Ru(CH3)Cp(CO)2 adsorbed on Ru(0001) precovered with 6.3 CH3 per nm², supercell area of 1.59 nm² by RPBE//rev-vdW-DF2 (remark: the same calculation in rev-vdW-DF2 missed its lab check on clean surfaces; the layer rearranges into a higher form than its reference, and a lower one may exist; it may split as it lands; the search may have missed a lower arrangement of the layer) → change in adsorption energy from the clean surface (positive if weaker) 2.16 eV